DFT results

Q: What does r²SCAN give for an O atom (bonded to 2 In, 1 Ga and 1 Zn; 2.77 Å from the defect) at an O vacancy holding one H (charge -1; as H on metal; the missing O was bonded to 1 In, 1 Ga and 1 Zn; nearest metals In at 1.6 Å, Ga at 1.7 Å, Zn at 2.5 Å, Zn at 2.7 Å and Ga at 3.7 Å) in amorphous InGaZnO₄ (remark: not checked against measurements; a learned potential made the glass; metals trap two of the electrons, and in HSE06 such forms are almost never as stable as charge +1; without the cell's charged background, about 0.2 eV higher per unit of positive charge; with the core hole its sign may differ)?
A: The initial-state O 1s core-level binding energy shift relative to the O average in the defect-free film is 0.07 eV and the ΔE_B(O 1s, initial state) with respect to the same site in the defect-free cell is -0.31 eV.

Q: What does r²SCAN give for an O atom (bonded to 1 In, 1 Ga and 1 Zn; 3.39 Å from the defect) at interstitial H (charge +1; as a hydroxyl; nearest metals In at 2.5 Å, In at 2.6 Å, Zn at 2.7 Å, In at 2.8 Å and Zn at 2.8 Å) in amorphous In-Ga-Zn-O (In:Ga:Zn = 1:1:2) (remark: not checked against measurements; a learned potential made the glass; without the cell's charged background, about 0.2 eV higher per unit of positive charge; with the core hole its sign may differ)?
A: The initial-state O 1s core-level binding energy shift relative to the O average in the defect-free film is -0.26 eV and the ΔE_B(O 1s, initial state) with respect to the same site in the defect-free cell is 0.06 eV.

Q: What does r²SCAN give for an O atom (neighbours Ga at 1.89 Å (which has 4 O), Ga at 1.91 Å (5 O), Zn at 2.14 Å (4 O), In at 2.29 Å (6 O)) in amorphous In-Ga-Zn-O (In:Ga:Zn = 1:2:1) (defect-free, quenched sample 3) (remark: not checked against measurements; a learned potential made the glass)?
A: The initial-state O 1s core-level binding energy shift relative to the O average in the defect-free film is 0.61 eV.

Q: What does r²SCAN give for an O atom (bonded to 3 In and 1 Zn; 3.96 Å from the defect) at interstitial H (charge +1; as a hydroxyl; nearest metals In at 2.5 Å, In at 2.6 Å, In at 2.6 Å, In at 2.9 Å and In at 3.1 Å) in amorphous In-Ga-Zn-O (In:Ga:Zn = 10:1:1) (remark: not checked against measurements; a learned potential made the glass; without the cell's charged background, about 0.2 eV higher per unit of positive charge; with the core hole its sign may differ)?
A: The initial-state O 1s core-level binding energy shift relative to the O average in the defect-free film is 0.28 eV and the ΔE_B(O 1s, initial state) with respect to the same site in the defect-free cell is 0.03 eV.

Q: What does r²SCAN give for an O atom (bonded to 1 In and 3 Zn; 3.87 Å from the defect) at interstitial H (charge +1; as a hydroxyl; nearest metals Zn at 2.4 Å, Zn at 2.5 Å, Zn at 2.6 Å, In at 2.8 Å and In at 3.6 Å) in amorphous In-Ga-Zn oxide (In:Ga:Zn = 4:2:3) (remark: not checked against measurements; a learned potential made the glass; includes a lasting rearrangement of the glass; without the cell's charged background, about 0.2 eV higher per unit of positive charge; with the core hole its sign may differ)?
A: The initial-state O 1s core-level binding energy shift relative to the O average in the defect-free film is 0.23 eV and the ΔE_B(O 1s, initial state) with respect to the same site in the defect-free cell is -0.03 eV.

Task: estimate the r²SCAN result for an O atom (bonded to 1 In, 1 Ga and 2 Zn; 2.85 Å from the defect) at interstitial H (charge +1; as a hydroxyl; nearest metals Zn at 2.4 Å, In at 2.5 Å, Ga at 2.5 Å, Ga at 2.5 Å and Zn at 2.6 Å) in amorphous In-Ga-Zn-O (In:Ga:Zn = 2:1:2) (remark: not checked against measurements; a learned potential made the glass; without the cell's charged background, about 0.2 eV higher per unit of positive charge; with the core hole its sign may differ).
Answer: initial-state O 1s core-level binding energy shift relative to the O average in the defect-free film 0.26 eV and ΔE_B(O 1s, initial state) with respect to the same site in the defect-free cell 0.02 eV

Q: What does r²SCAN give for an O atom (neighbours Zn at 1.96 Å (which has 5 O), Zn at 2.05 Å (5 O), Zn at 2.05 Å (5 O), In at 2.11 Å (6 O)) in amorphous In-Ga-Zn-O (In:Ga:Zn = 1:3:2) (defect-free, quenched sample 3) (remark: not checked against measurements; a learned potential made the glass)?
A: The initial-state O 1s core-level binding energy shift relative to the O average in the defect-free film is -0.28 eV.

Q: What does r²SCAN give for an O atom (bonded to 1 In, 1 Ga and 1 Zn; 2.92 Å from the defect) at interstitial H (charge +1; as a hydroxyl; nearest metals Ga at 2.5 Å, Zn at 2.5 Å, Zn at 2.5 Å, Zn at 2.6 Å and Zn at 2.9 Å) in amorphous In-Ga-Zn oxide (In:Ga:Zn = 1:1:4) (remark: not checked against measurements; a learned potential made the glass; without the cell's charged background, about 0.2 eV higher per unit of positive charge; with the core hole its sign may differ)?
A: The initial-state O 1s core-level binding energy shift relative to the O average in the defect-free film is -0.32 eV and the ΔE_B(O 1s, initial state) with respect to the same site in the defect-free cell is 0.06 eV.

Task: estimate the r²SCAN result for an O atom (bonded to 3 In; to 4 In without the defect; 1.98 Å from the defect) at an O vacancy (charge 0; the missing O was bonded to 4 In; nearest metals In at 1.8 Å, In at 2.2 Å, In at 2.9 Å, In at 3.0 Å and In at 3.1 Å) in amorphous In₂O₃ (remark: not checked against measurements; a learned potential made the glass; it may ionize in a larger cell; includes a lasting rearrangement of the glass; with the core hole its sign may differ).
Answer: initial-state O 1s core-level binding energy shift relative to the O average in the defect-free film 0.12 eV and ΔE_B(O 1s, initial state) with respect to the same site in the defect-free cell 0.03 eV

Task: estimate the r²SCAN result for an O atom (bonded to 3 In and 1 Ga; 3.36 Å from the defect) at an O vacancy holding two H (charge 0; as two H on metals; the missing O was bonded to 1 In, 1 Ga and 2 Zn; nearest metals Zn at 1.9 Å, Ga at 1.9 Å, Zn at 2.2 Å, In at 2.8 Å and Ga at 3.4 Å) in amorphous In-Ga-Zn-O (In:Ga:Zn = 3:1:2) (remark: not checked against measurements; a learned potential made the glass; with the core hole its sign may differ).
Answer: initial-state O 1s core-level binding energy shift relative to the O average in the defect-free film -0.07 eV and ΔE_B(O 1s, initial state) with respect to the same site in the defect-free cell 0.08 eV

Task: estimate the r²SCAN result for an O atom (bonded to 2 In and 1 Ga; 2.78 Å from the defect) at interstitial H (charge -1; as a hydroxyl; nearest metals In at 2.8 Å, In at 2.8 Å, In at 2.9 Å, In at 3.0 Å and In at 3.1 Å) in amorphous In-Ga-Zn oxide (In:Ga:Zn = 2:1:1) (remark: not checked against measurements; a learned potential made the glass; it may ionize in a larger cell; metals trap two of the electrons, and in HSE06 such forms are almost never as stable as charge +1; includes a lasting rearrangement of the glass; without the cell's charged background, about 0.2 eV higher per unit of positive charge; with the core hole its sign may differ).
Answer: initial-state O 1s core-level binding energy shift relative to the O average in the defect-free film 0.27 eV and ΔE_B(O 1s, initial state) with respect to the same site in the defect-free cell -0.17 eV